DFT results

a La<sub>2</sub>Pd<sub>2</sub>Cu(100) slab (Immm, No. 71) (9.1 Å film) was studied in HISS+SOC (remark: doubtful: it includes the strain energy of another functional's geometry), where its surface energy per unit area equals 1.07 J/m². Within r2SCAN+SOC, the (11-20) surface of BaAgBi (P-6m2) (12.2 Å film) (remark: doubtful: it includes the strain energy of another functional's geometry) is found to have a surface energy per unit area of 0.64 J/m². The (110) surface of VRu2Zn (Fm-3m) (8.4 Å film) was studied in SOGGA (remark: doubtful: it includes the strain energy of another functional's geometry), where its surface energy per unit area equals 2.65 J/m². a NaCd<sub>4</sub>As<sub>3</sub>(11-20) slab (R-3m, No. 166) (6.7 Å film) was studied in SOGGA (remark: doubtful: it includes the strain energy of another functional's geometry), where its surface energy per unit area equals 0.56 J/m².